First-principles data

C15 LaNi2 [Fd-3m, #227] by LDA → density of electronic states g(E) within roughly 0.2 eV on either side of the Fermi level 0.551 states/eV per atom